Rb₂PoBr₆ in I4/m, no. 87 | hybrid DFT (HSE06) (remark: without LO-TO splitting) | top optical phonon 175 cm-1